Calculated properties

[HSE06 with spin-orbit coupling] La4Sn2BrCl3 [P3m1]: bandgap calculated using HSE06 with SOC = 0.36 eV, valence-band-edge spin splitting calculated with HSE06 = 0.000 meV, HSE06 Rashba coefficient αR at the VBM = 0.00 eV Å, HSE06 spin splitting at the conduction band minimum = 0.000 meV, Rashba spin-orbit coupling parameter at the bottom of the conduction band in HSE06 = 0.07 eV Å, HSE06 single-axis weight of the spin polarisation at the bottom of the conduction band = 98 %